Simulation summary

formula; space group; case; method; remark; result
extra Ge atom in organosilicate glass (SiCOH), CH2 bridge fraction 25%; -; q = 0, average of the lowest-energy sites of the cells; r²SCAN; the glass is a bond-switching model; "Bader charge of Ge 1.08 e; net spin moment 0.0 μB"
clean (100) surface of germanium with p(2×2) ordering of buckled dimers; -; "surface Ge atom (bonded to 3 Ge, and to Ti of the adsorbate; 0.4 Å below the adsorbate-free surface's top heavy atom) beside the adsorbed product of the step TiCl4 → TiCl3* + Cl*, adsorption density 0.78 nm⁻²"; r2SCAN on r2SCAN+rVV10 geometries; the product may have lower forms; "Bader charge of Ge (ground state) -0.20 e; Bader charge of Ge (with the core hole, counting its charge) -0.50 e"
cubic yttrium sesquioxide; Ia-3, #206; F-for-O substitution neighboring a Ge-for-Y substitution (F_O–Ge_Y), charge 0, on the Y site with 6 O at 2.28 Å, atom: Ge with 3 O at 1.95 to 2.04 Å, part of the defect; r²SCAN; -; Bader charge of Ge (ground state) 1.29 e
excess Ge atom in non-crystalline Si2N2O; -; total charge 0, sample mean over the set of cells; r²SCAN; "a learned potential made the glass; the guest binds to a flaw of the glass in some cells"; "Bader charge of Ge (at the start of migration) 0.74 e; net spin moment (at the start of migration) 0.0 μB; distance from Ge to its nearest atom (at the start of migration) 1.83 Å; strain energy of the glass (at the start of migration) 4.72 eV"
Si0.5Ge0.5(100)-(2×1), with one Cl on each dimer atom; -; "surface Ge atom (bonded to Cl and Si, and to F and N of the adsorbate; 1.2 Å below the adsorbate-free surface's top heavy atom) beside reacted NF3 (split into FN (on Ge and Si), F (on Si) and F (on Ge)), coverage 0.82 per nm²"; r2SCAN on r2SCAN+rVV10 geometries; "one random arrangement of the alloy; other products may be lower"; "Bader charge of Ge (ground state) 1.51 e; Bader charge of Ge (with the core hole, counting its charge) 1.53 e"
interstitial Ge in amorphous SiOCN containing 11% H; -; q = +2, average of the lowest-energy sites of the cells; r²SCAN; the glass is a bond-switching model; "Bader charge of Ge 1.27 e; net spin moment 0.0 μB"
Ge_Ru in a-Ru46W28N26; -; mean value over the sites sampled; r²SCAN; a learned potential made the glass; "Bader charge of Ge 0.30 e; Bader volume of Ge 12.8 Å³; magnetic moment of Ge 0 μB; distance from Ge to its nearest atom 2.21 Å"
hexagonal TaB2 (tantalum diboride); P6/mmm, #191; Ge diffusion via vacancies, on the Ta sublattice, in a pair with one Ta vacancy; r²SCAN; -; "Bader charge of Ge (at the transition state) 0.47 e; magnetic moment of Ge (at the transition state) 0 μB; relaxation volume (at the transition state) 5.0 Å³; shortest Ge-B distance (at the transition state) 2.17 Å; shortest Ge-Ta distance (at the transition state) 2.46 Å"
RuSi; Pm-3m; Ge on Ru's site; r²SCAN; -; "Bader charge of Ge -0.12 e; magnetic moment of Ge 0 μB; relaxation volume 6.5 Å³; shortest Ge-Si distance 2.60 Å; shortest Ge-Ru distance 2.90 Å"
an extra Ge atom in amorphous Ru72B28; -; relaxed from the largest voids, mean over sites; r²SCAN; a learned potential made the glass; "Bader charge of Ge (at the easiest hop's saddle) 0.35 e; Bader volume of Ge (at the easiest hop's saddle) 12.3 Å³; magnetic moment of Ge (at the easiest hop's saddle) 0 μB; distance from Ge to its nearest atom (at the easiest hop's saddle) 2.33 Å"
monoclinic gallium sesquioxide; -; Ge-for-Ga substitution neighboring an In-for-Ga substitution (Ge_Ga–In_Ga), charge +1, on the Ga site with 4 O at 1.84 to 1.87 Å and the Ga site with 6 O at 1.94 to 2.07 Å, atom: Ge with 4 O at 1.76 to 1.78 Å, part of the defect; r²SCAN; -; Bader charge of Ge (ground state) 2.45 e